Relaxed structures from a DFT study of these cases:
- C on O's site with added H near the interface of amorphous HfO2 on amorphous In3GaZn2O8
- C on O's site near the interface of amorphous HfO2 on amorphous In3GaZn2O8

They can include metastable forms and reference structures, such as a clean host or a free molecule. Learned potentials proposed many of the starting structures, and made any amorphous part.

A periodic cell (CGa10HHf40In30O159Zn20, charge +3), relaxed in r2SCAN:
261
Lattice="11 0 0 0 11 0 0 0 26.6804" pbc="T T T"
O 5.298 3.328 0.008
In 1.728 9.176 0.17
O 4.337 5.842 0.321
Zn 6.029 1.598 0.625
Ga 0.789 4.077 0.729
O 3.543 8.416 0.734
O 4.453 0.354 0.76
O 10.423 5.417 0.897
In 9.715 1.832 1.023
O 0.347 7.819 1.112
O 7.145 9.968 1.307
O 6.99 5.305 1.383
Zn 6.868 7.324 1.379
In 2.264 0.958 1.606
O 8.788 7.466 1.686
O 0.66 2.51 1.809
In 9.822 9.396 1.774
In 5.073 9.599 1.796
O 0.901 10.243 1.815
Zn 5.589 4.043 1.948
O 1.874 5.179 1.869
In 3.683 6.699 2.069
In 8.81 5.315 2.337
Ga 0.707 6.534 2.4
O 9.318 0.317 2.494
O 6.339 2.228 2.583
Zn 7.378 0.282 2.722
O 3.363 2.401 2.715
O 5.428 7.713 2.731
O 9.128 3.249 2.791
Zn 2.957 4.205 3.168
O 2.108 7.443 3.239
O 4.647 5.13 3.299
O 2.793 10.984 3.506
Zn 4.825 1.353 3.578
O 10.505 5.918 3.648
O 5.691 10.616 3.575
In 1.556 9.347 3.757
O 10.313 9.11 3.9
Zn 7.686 2.599 3.979
In 10.823 3.68 4.083
O 7.86 5.68 4.263
In 9.895 0.131 4.639
O 0.258 1.675 4.581
In 2.262 1.785 4.552
In 5.755 6.563 4.601
In 9.174 7.437 4.647
O 1.862 3.985 4.78
O 7.883 0.686 4.851
O 7.209 8.117 4.953
O 4.119 1.772 5.399
In 6.462 9.921 5.419
O 7.066 3.091 5.75
O 9.695 3.997 5.745
O 3.815 6.902 5.677
O 1.765 9.13 5.826
Ga 7.941 4.756 5.94
In 2.654 5.261 6.311
O 6.185 5.493 6.365
O 4.555 9.834 6.402
H 1.545 0.32 6.467
O 9.891 7.762 6.551
Ga 3.307 8.438 6.573
O 10.301 10.805 6.62
Ga 4.174 0.595 6.861
Zn 5.424 3.488 6.86
In 7.637 1.41 6.98
Zn 0.224 9.101 6.981
C 2.178 0.815 7.234
O 7.375 10.356 7.232
O 5.565 1.534 7.562
O 3.77 4.121 7.572
O 1.043 5.389 7.573
O 8.57 5.352 7.649
In 10.381 4.154 7.714
O 1.507 1.555 7.982
Ga 9.057 7.104 8.002
O 9.197 2.306 8.055
Zn 6.382 5.993 8.212
O 2.872 8.019 8.324
In 10.198 0.405 8.582
O 6.325 4 8.817
O 7.458 7.6 8.787
O 0.57 9.721 8.87
Zn 1.479 6.649 9.043
In 6.971 9.69 9.136
O 10.399 6.983 9.287
Zn 5.453 1.255 9.533
In 4.342 4.408 9.603
O 7.359 1.113 9.684
In 2.619 9.573 9.733
O 4.875 10.345 9.655
Zn 2.147 1.988 9.755
In 8.02 3.325 9.772
O 10.076 4.195 9.829
O 9.068 9.946 9.761
O 5.298 6.348 9.885
O 4.039 2.401 10.042
O 2.66 5.574 10.293
Ga 10.533 8.742 10.291
O 10.506 1.19 10.473
O 1.339 7.952 10.734
O 2.366 0.342 10.769
Ga 9.813 5.877 10.813
In 7.04 7.05 11.031
O 8.025 5.221 11.17
In 3.82 7.072 11.22
O 6.637 9.079 11.186
In 8.594 0.522 11.286
O 1.653 2.902 11.348
O 9.188 7.626 11.362
Ga 5.137 10.077 11.635
In 10.586 2.999 11.666
O 3.552 9.044 11.694
O 8.488 2.645 11.767
Zn 0.81 0.35 11.896
In 3.708 1.932 12.128
O 10.85 9.651 12.086
O 5.52 0.852 12.242
O 4.065 4.063 12.178
In 2.038 4.763 12.192
O 10.878 5.192 12.198
O 5.468 6.728 12.595
In 1.379 8.307 12.835
Zn 8.056 4.187 12.916
In 9.175 8.762 13.143
O 8.127 10.661 13.072
O 10.803 1.452 13.16
O 2.645 6.567 13.207
Ga 5.029 5.087 13.328
O 2.607 0.926 13.579
O 5.225 9.832 13.69
O 6.413 4.024 13.813
O 10.742 7.462 13.891
O 1.213 3.885 13.999
Zn 5.914 8.034 14.033
O 7.757 7.657 14.076
Hf 6.395 0.392 14.26
O 9.208 4.539 14.423
Hf 10.973 5.55 14.421
Zn 3.404 10.315 14.387
Zn 9.779 0.652 14.695
Hf 1.17 1.975 14.727
O 2.255 8.726 14.723
O 4.343 5.271 15.048
O 5.188 1.89 15.079
O 8.092 0.368 15.433
Hf 3.169 6.96 15.402
O 0.496 10.902 15.379
Zn 8.297 6.68 15.586
O 10.425 2.371 15.676
O 4.919 7.963 15.693
Hf 5.832 3.852 15.791
O 1.502 5.887 15.85
O 2.469 2.34 16.23
O 5.856 10.738 16.194
O 10.001 5.916 16.276
O 3.118 10.685 16.317
O 7.482 2.748 16.38
Hf 9.247 3.816 16.445
O 6.971 5.404 16.387
Hf 1.365 9.697 16.682
Hf 4.344 1.171 16.857
O 7.652 7.917 17.051
Hf 5.834 8.916 17.228
Hf 7.805 0.882 17.347
O 2.541 7.797 17.322
O 4.659 3.376 17.355
O 10.822 8.256 17.375
O 0.15 4.081 17.592
Hf 0.654 6.383 17.668
O 9.509 10.649 17.662
Hf 2.033 3.291 17.913
O 9.261 2.053 18.233
O 8.627 4.607 18.232
O 5.95 1.251 18.326
Hf 9.059 8.776 18.33
Hf 7.076 5.99 18.352
O 5.317 7.359 18.438
O 4.508 9.881 18.55
O 7.248 10.008 18.53
O 1.308 10.628 18.487
O 3.372 1.855 18.681
O 2.202 5.156 18.725
O 0.911 2.105 19.126
Hf 10.503 0.532 19.222
Hf 3.6 8.119 19.343
Hf 5.23 2.974 19.436
Hf 10.064 3.647 19.425
O 5.986 4.786 19.364
O 10.693 5.847 19.507
O 8.358 7.153 19.474
O 1.491 7.693 19.741
O 10.01 9.441 20.015
Hf 5.928 10.707 20.043
Hf 2.52 0.64 20.086
O 6.827 2.405 20.496
Hf 1.545 5.749 20.636
O 4.529 1.027 20.74
O 9.827 1.909 20.68
O 3.632 6.571 20.663
O 2.75 9.675 20.74
O 8.749 4.475 20.756
O 5.149 9.054 20.95
O 0.652 0.154 21
O 0.507 3.963 21.024
Hf 9.319 6.335 21.115
O 4.284 3.673 21.151
Hf 0.724 9.048 21.18
O 7.397 10.715 21.362
O 2.315 1.884 21.724
O 0.12 6.963 21.89
Hf 0.317 2.112 22.041
Hf 7.495 3.452 21.955
O 8.025 7.613 22.036
Hf 4.402 5.469 22.206
O 6.422 5.174 22.361
O 2.276 5.596 22.542
Hf 4.149 2.149 22.646
Hf 3.933 9.135 22.57
Hf 8.23 9.514 22.588
O 1.979 8.549 22.824
O 10.229 9.408 22.795
O 4.268 0.032 23.15
O 8.879 5.423 23.077
O 8.966 2.565 23.205
O 6.219 2.29 23.263
O 4.807 7.355 23.261
O 0.581 0.683 23.697
O 4.095 4.047 23.668
Hf 7.241 6.588 23.722
O 0.473 3.262 23.757
Hf 1.358 6.852 23.79
O 7.205 8.667 24.172
O 8.562 10.865 24.288
Hf 9.777 4.202 24.448
Hf 7.604 1.735 24.617
O 3.22 1.87 24.558
Hf 10.527 10.26 24.666
O 3.738 9.195 24.84
O 10.921 5.911 24.892
O 5.751 5.803 24.966
O 2.806 6.303 25.06
Hf 4.043 0.144 25.238
Hf 1.116 1.941 25.23
O 0.55 8.476 25.208
O 6.087 0.294 25.282
O 7.998 3.614 25.263
O 8.339 6.4 25.492
Hf 4.505 7.391 25.519
Hf 3.873 4.345 25.634
Hf 7.362 9.804 25.954
O 10.7 0.648 26.134
O 10.57 3.197 26.149
O 2.184 0.219 26.22
Zn 6.891 4.825 26.219
O 2.171 3.515 26.279
Hf 10.017 7.083 26.319
O 9.322 9.177 26.27
O 6.08 8.283 26.51
O 7.908 1.296 26.674

A periodic cell (CGa10HHf40In30O159Zn20, charge +3), relaxed in r2SCAN:
261
Lattice="11 0 0 0 11 0 0 0 26.6804" pbc="T T T"
O 5.22 3.362 0.055
In 1.705 9.299 0.291
O 4.333 5.863 0.352
O 5.053 0.029 0.506
Ga 0.784 4.14 0.713
O 3.446 8.311 0.735
O 10.432 5.481 0.887
In 9.633 1.846 0.96
Zn 5.006 1.807 1.17
O 0.306 7.855 1.174
O 7.014 5.473 1.38
O 7.43 9.728 1.5
Zn 6.938 7.527 1.57
In 1.88 1.01 1.913
O 0.565 2.665 1.898
O 1.903 5.138 1.923
In 9.643 9.435 1.862
In 4.884 9.525 1.928
O 0.699 10.288 1.913
Zn 5.749 4.15 2.003
In 3.624 6.608 2.14
Zn 7.247 0.484 2.324
O 8.786 7.486 2.268
In 8.806 5.282 2.355
Ga 0.677 6.497 2.415
O 9.269 0.442 2.519
O 6.397 2.308 2.48
O 3.528 2.116 2.61
O 9.047 3.221 2.734
O 5.351 7.672 2.837
O 3.118 10.39 2.867
Zn 2.992 3.895 3.15
O 4.598 5.026 3.322
O 2.033 7.385 3.358
O 5.768 10.708 3.559
O 10.518 5.798 3.664
In 1.546 9.332 3.725
Zn 4.192 0.724 3.898
In 10.813 3.529 3.929
Zn 7.594 2.508 3.973
O 10.407 9.199 4.034
O 7.837 5.529 4.308
O 0.557 1.598 4.467
In 9.224 7.4 4.516
In 9.971 0.271 4.599
In 5.815 6.471 4.608
O 1.772 4.029 4.671
O 7.963 0.727 4.908
O 7.295 7.992 4.985
In 6.726 9.893 5.242
O 2.947 0.657 5.415
O 3.795 6.81 5.574
O 9.76 3.772 5.724
O 7.008 3.067 5.756
Ga 8.018 4.628 5.94
O 2.156 9.473 5.913
In 1.87 2.341 6.015
In 2.533 5.328 6.138
O 6.121 5.414 6.413
O 4.992 9.335 6.375
O 9.989 7.677 6.482
C 2.598 10.759 6.456
Ga 3.544 8.252 6.62
O 10.411 10.87 6.581
Zn 5.34 3.472 6.787
O 3.44 3.591 6.836
H 1.711 0.145 6.963
In 7.559 1.379 6.957
Zn 0.124 9.134 6.95
O 7.473 10.318 7.147
O 5.399 1.379 7.24
Ga 4.412 10.821 7.343
O 1.038 5.417 7.518
O 8.621 5.242 7.633
In 10.496 3.962 7.714
O 0.887 2.218 7.893
Ga 9.119 7.004 7.923
O 9.006 2.311 8.124
Zn 6.337 6.058 8.162
O 2.885 7.956 8.296
In 10.335 0.564 8.512
O 7.527 7.552 8.739
O 6.177 3.9 8.786
O 0.579 9.724 8.81
Zn 1.468 6.635 8.994
In 7.06 9.692 9.024
O 4.681 10.378 9.138
Zn 5.372 1.363 9.345
O 10.415 7.012 9.28
Zn 1.943 2.107 9.482
O 7.171 0.923 9.606
In 2.586 9.631 9.644
In 8.01 3.445 9.689
O 9.105 9.988 9.706
O 3.889 2.416 9.822
O 10.08 4.229 9.82
In 4.441 4.398 9.885
O 5.303 6.364 9.851
O 2.687 5.574 10.232
Ga 10.515 8.785 10.23
O 10.427 1.212 10.477
O 2.246 0.449 10.604
O 1.396 7.979 10.705
Ga 9.801 5.906 10.785
In 7.033 7.092 10.992
O 6.493 9.109 10.976
O 7.993 5.243 11.116
In 3.765 7.161 11.147
In 8.504 0.543 11.185
O 1.625 2.935 11.258
O 9.142 7.657 11.336
In 10.543 3.015 11.64
O 3.595 9.167 11.562
O 8.402 2.663 11.661
Zn 0.741 0.377 11.833
Ga 5.188 10.073 11.799
In 3.527 1.838 11.901
O 10.839 9.653 12.042
O 4.1 4.046 12.067
In 2.021 4.775 12.139
O 5.403 0.873 12.174
O 10.862 5.223 12.175
O 5.435 6.771 12.537
In 1.337 8.308 12.811
Zn 8.038 4.182 12.881
O 8.002 10.646 12.964
O 10.783 1.489 13.148
O 2.65 6.584 13.116
In 9.155 8.804 13.118
Ga 4.999 5.112 13.276
O 2.565 0.918 13.508
O 5.239 9.832 13.716
O 6.397 4.078 13.784
O 10.709 7.478 13.865
O 1.231 3.907 13.954
O 7.75 7.67 14.05
Zn 5.902 7.991 14.062
Hf 6.399 0.435 14.276
O 9.211 4.513 14.382
Hf 10.957 5.558 14.389
Zn 3.369 10.36 14.377
Zn 9.825 0.695 14.733
Hf 1.197 2.005 14.701
O 2.273 8.737 14.653
O 4.322 5.296 14.993
O 5.195 1.915 15.079
O 8.115 0.399 15.385
Hf 3.151 6.996 15.387
O 0.526 10.919 15.368
Zn 8.292 6.719 15.587
O 10.468 2.403 15.678
O 4.914 7.975 15.704
Hf 5.829 3.89 15.776
O 1.487 5.909 15.806
O 2.482 2.361 16.212
O 9.99 5.927 16.236
O 5.89 10.769 16.184
O 7.49 2.773 16.346
O 3.136 10.702 16.3
Hf 9.258 3.836 16.441
O 6.956 5.443 16.381
Hf 1.375 9.723 16.712
Hf 4.356 1.197 16.868
O 7.663 7.95 17.049
Hf 5.838 8.942 17.237
Hf 7.815 0.91 17.334
O 4.671 3.402 17.34
O 2.509 7.826 17.267
O 10.816 8.277 17.372
O 0.156 4.119 17.582
Hf 0.659 6.403 17.651
O 9.514 10.687 17.657
Hf 2.039 3.317 17.901
O 9.257 2.092 18.227
O 8.638 4.646 18.214
O 5.971 1.284 18.32
Hf 9.067 8.81 18.346
Hf 7.093 6.022 18.358
O 5.332 7.399 18.447
O 4.521 9.926 18.532
O 7.257 10.04 18.531
O 1.314 10.671 18.483
O 3.38 1.883 18.675
O 2.209 5.186 18.703
O 0.914 2.145 19.116
Hf 10.509 0.575 19.233
Hf 10.072 3.692 19.436
O 5.995 4.818 19.352
Hf 3.644 8.168 19.41
Hf 5.252 3.004 19.453
O 10.707 5.886 19.498
O 8.366 7.192 19.492
O 1.532 7.736 19.745
O 10.04 9.491 20.003
Hf 2.53 0.69 20.11
Hf 5.936 10.734 20.053
O 6.853 2.442 20.497
Hf 1.562 5.786 20.63
O 4.544 1.065 20.735
O 9.845 1.955 20.691
O 8.75 4.522 20.749
O 3.656 6.585 20.67
O 2.75 9.728 20.75
O 5.116 9.061 20.915
O 0.659 0.201 21.01
O 0.513 4.001 21.031
Hf 9.326 6.371 21.145
O 4.323 3.705 21.167
Hf 0.734 9.087 21.194
O 7.367 10.693 21.402
O 2.325 1.943 21.73
O 0.143 6.992 21.877
Hf 7.501 3.494 21.981
Hf 0.335 2.156 22.073
O 8.05 7.644 22.086
Hf 4.431 5.505 22.239
O 6.444 5.224 22.386
O 2.29 5.615 22.532
Hf 3.945 9.159 22.601
Hf 4.175 2.181 22.674
Hf 8.24 9.549 22.67
O 2.002 8.577 22.826
O 10.258 9.41 22.809
O 4.223 0.062 23.122
O 8.884 5.422 23.106
O 8.951 2.624 23.244
O 6.225 2.369 23.259
O 4.849 7.393 23.274
O 0.643 0.686 23.733
O 4.101 4.077 23.682
O 0.474 3.265 23.806
Hf 7.268 6.635 23.782
Hf 1.415 6.873 23.79
O 7.282 8.684 24.275
O 8.66 10.925 24.265
Hf 9.756 4.199 24.495
O 3.256 1.871 24.594
Hf 7.58 1.705 24.655
Hf 10.549 10.274 24.692
O 6.162 0.226 24.939
O 10.974 5.923 24.861
O 3.761 9.222 24.86
O 5.785 5.844 25.017
O 2.851 6.319 25.045
Hf 4.15 0.137 25.256
Hf 1.203 1.931 25.267
O 0.613 8.507 25.253
O 8.035 3.545 25.431
O 8.428 6.364 25.527
Hf 4.524 7.433 25.617
Hf 3.865 4.401 25.651
Hf 7.321 9.923 26.096
O 10.868 0.603 26.201
O 10.589 3.169 26.187
O 2.163 3.566 26.289
Zn 6.931 4.864 26.252
Hf 10.13 7.133 26.251
O 9.306 9.134 26.275
O 2.398 0.35 26.514
O 7.966 0.99 26.623
O 6.054 8.346 26.632

A periodic cell (CGa10HHf40In30O159Zn20, charge +3), relaxed in r2SCAN:
261
Lattice="11 0 0 0 11 0 0 0 26.6804" pbc="T T T"
O 7.947 1.008 0.012
O 5.306 3.435 0.014
O 4.338 5.888 0.346
In 1.675 9.354 0.281
O 4.986 0.05 0.573
Ga 0.871 4.134 0.754
O 3.433 8.399 0.783
O 10.491 5.481 0.914
Zn 4.87 1.885 0.988
In 9.679 1.871 0.962
O 0.306 7.867 1.191
O 7.059 5.514 1.399
O 7.487 9.672 1.43
Zn 6.912 7.62 1.597
In 9.643 9.413 1.819
O 0.727 10.296 1.944
Zn 7.194 0.529 1.995
O 0.556 2.726 1.988
Zn 5.749 4.215 1.951
O 1.953 5.131 1.993
In 3.613 6.661 2.105
In 4.637 9.688 2.113
O 8.781 7.472 2.323
In 1.802 1.048 2.355
O 3.49 2.255 2.385
In 8.847 5.271 2.39
Ga 0.679 6.475 2.417
O 9.204 0.443 2.463
O 6.305 2.343 2.529
O 9.078 3.216 2.827
O 5.303 7.81 2.827
Zn 3.167 3.936 3.316
O 4.671 5.184 3.302
O 3.063 10.552 3.282
O 2.027 7.361 3.398
O 5.799 10.836 3.497
Zn 4.813 1.471 3.742
O 10.573 5.757 3.706
In 1.477 9.283 3.767
Zn 7.624 2.499 3.978
In 10.967 3.52 3.997
O 10.315 9.199 4.004
O 0.606 1.338 4.277
O 7.913 5.598 4.36
In 9.834 0.223 4.475
In 9.147 7.442 4.513
In 5.798 6.597 4.569
O 1.945 3.996 4.897
O 7.935 0.777 4.994
O 4.46 2.807 5.026
O 7.199 8.13 4.97
In 6.666 10.037 5.197
O 3.779 7.123 5.674
O 7.156 3.081 5.846
O 9.894 3.695 5.75
Ga 8.199 4.624 5.921
O 1.762 9.547 5.922
Ga 2.978 2.746 6.069
In 1.387 0.837 6.232
In 2.452 5.625 6.162
O 6.186 5.606 6.347
O 4.601 9.945 6.416
O 10.463 0.013 6.539
Zn 5.451 3.813 6.49
O 9.84 7.769 6.487
Ga 3.208 8.574 6.607
Zn 0.06 9.13 6.985
C 4.43 0.031 7.098
O 5.175 1.013 7.065
In 7.547 1.382 7.083
O 7.338 10.309 7.15
O 3.583 4.123 7.268
O 0.955 5.528 7.512
O 8.688 5.207 7.623
H 3.529 0.077 7.714
In 10.596 3.896 7.754
Ga 9.06 6.991 7.926
O 0.774 2.07 8.056
O 9.011 2.322 8.177
Zn 6.254 6.09 8.151
O 2.792 8.072 8.297
In 10.241 0.554 8.635
O 6.169 3.947 8.646
O 7.465 7.54 8.74
O 0.499 9.769 8.824
Zn 1.382 6.681 9.043
In 6.94 9.654 9.057
O 10.335 7.037 9.27
O 7.098 0.948 9.442
In 4.23 4.371 9.452
Zn 1.887 1.995 9.569
In 7.967 3.565 9.634
O 4.732 10.251 9.581
Zn 5.264 1.176 9.749
O 9.008 9.996 9.697
O 3.826 2.377 9.787
O 10.085 4.243 9.831
O 5.23 6.31 9.824
In 2.521 9.588 9.763
O 2.6 5.56 10.198
Ga 10.433 8.791 10.267
O 10.332 1.163 10.598
O 2.212 0.393 10.712
O 1.258 7.971 10.696
Ga 9.797 5.925 10.796
In 6.99 7.062 10.99
O 7.99 5.26 11.106
O 6.559 9.074 11.103
In 8.355 0.58 11.158
In 3.765 7.032 11.19
O 1.552 2.893 11.292
O 9.123 7.664 11.351
O 8.299 2.691 11.59
Ga 5.052 10.029 11.604
In 10.464 3.007 11.655
O 3.472 9.009 11.686
Zn 0.69 0.383 11.935
O 5.341 0.864 11.975
In 3.484 1.907 11.969
O 4.011 4.034 12.066
In 1.972 4.743 12.13
O 10.808 9.653 12.083
O 10.828 5.213 12.189
O 5.429 6.706 12.548
In 1.33 8.297 12.817
Zn 8.01 4.18 12.873
O 7.987 10.713 12.972
O 2.603 6.544 13.124
In 9.122 8.826 13.126
O 10.729 1.529 13.203
Ga 4.957 5.041 13.267
O 2.525 0.925 13.539
O 5.189 9.88 13.628
O 6.37 4.02 13.761
O 10.684 7.475 13.87
O 1.203 3.905 13.979
Zn 5.856 8.042 13.979
O 7.712 7.724 14.072
Hf 6.392 0.392 14.275
O 9.185 4.514 14.374
Hf 10.943 5.562 14.397
Zn 3.355 10.343 14.364
Hf 1.162 2.013 14.731
O 2.252 8.717 14.678
Zn 9.789 0.687 14.755
O 4.327 5.272 15.004
O 5.184 1.885 15.051
O 8.101 0.293 15.417
Hf 3.154 6.976 15.392
O 0.503 10.912 15.379
Zn 8.277 6.711 15.558
O 10.431 2.383 15.72
O 4.916 7.974 15.66
Hf 5.835 3.857 15.761
O 1.478 5.909 15.814
O 2.479 2.358 16.221
O 9.975 5.912 16.242
O 5.854 10.732 16.162
O 7.493 2.72 16.327
O 3.115 10.696 16.294
Hf 9.231 3.836 16.443
O 7 5.384 16.369
Hf 1.364 9.711 16.699
Hf 4.355 1.173 16.856
O 7.669 7.905 17.055
Hf 5.846 8.906 17.21
Hf 7.829 0.876 17.346
O 4.701 3.36 17.333
O 2.538 7.801 17.285
O 10.824 8.25 17.375
O 0.152 4.099 17.587
Hf 0.66 6.378 17.659
O 9.535 10.655 17.672
Hf 2.032 3.291 17.914
O 8.636 4.604 18.233
O 5.98 1.246 18.315
O 9.246 2.049 18.27
Hf 7.101 5.993 18.349
Hf 9.074 8.778 18.345
O 5.331 7.357 18.41
O 4.532 9.887 18.512
O 7.264 10.006 18.507
O 1.318 10.642 18.49
O 3.386 1.859 18.674
O 2.217 5.161 18.7
O 0.911 2.116 19.123
Hf 10.514 0.539 19.255
O 5.996 4.796 19.348
Hf 5.271 2.972 19.444
Hf 10.084 3.649 19.444
Hf 3.634 8.132 19.361
O 10.713 5.849 19.506
O 8.377 7.152 19.488
O 1.525 7.699 19.73
O 10.039 9.453 20.017
Hf 5.947 10.693 20.037
Hf 2.547 0.654 20.105
O 6.863 2.418 20.507
Hf 1.576 5.755 20.628
O 3.665 6.564 20.644
O 4.563 1.026 20.726
O 9.866 1.923 20.725
O 2.772 9.687 20.724
O 8.773 4.482 20.762
O 5.146 9.027 20.897
O 0.683 0.164 21.019
O 0.538 3.97 21.036
Hf 9.348 6.333 21.139
O 4.332 3.668 21.151
Hf 0.755 9.054 21.183
O 7.397 10.667 21.37
O 2.353 1.905 21.733
O 0.162 6.963 21.882
Hf 7.534 3.451 21.991
Hf 0.371 2.127 22.091
O 8.082 7.617 22.072
Hf 4.46 5.477 22.195
O 6.474 5.185 22.373
O 2.323 5.596 22.521
Hf 3.976 9.12 22.575
Hf 8.276 9.527 22.637
Hf 4.203 2.151 22.668
O 2.029 8.549 22.807
O 10.286 9.399 22.807
O 4.248 0.027 23.114
O 8.911 5.384 23.117
O 4.889 7.353 23.246
O 6.253 2.338 23.286
O 8.968 2.59 23.279
O 4.129 4.064 23.653
O 0.674 0.668 23.752
O 0.508 3.229 23.824
Hf 7.29 6.602 23.761
Hf 1.444 6.852 23.777
O 7.311 8.659 24.228
O 8.661 10.901 24.281
Hf 9.804 4.162 24.503
O 3.318 1.863 24.598
Hf 7.593 1.695 24.692
Hf 10.57 10.258 24.684
O 3.796 9.17 24.818
O 0.014 5.891 24.859
O 6.176 0.207 25.006
O 5.814 5.82 25.009
O 2.882 6.291 25.029
Hf 4.148 0.086 25.241
O 0.639 8.48 25.241
Hf 1.259 1.879 25.315
O 8.098 3.523 25.481
O 8.463 6.358 25.52
Hf 3.89 4.416 25.609
Hf 4.563 7.423 25.6
Hf 7.355 9.838 26.036
O 10.845 0.584 26.213
O 10.665 3.163 26.226
Hf 10.175 7.105 26.237
O 9.348 9.095 26.241
O 2.217 3.556 26.295
Zn 7.011 4.904 26.258
O 2.38 0.281 26.382
O 6.107 8.296 26.546
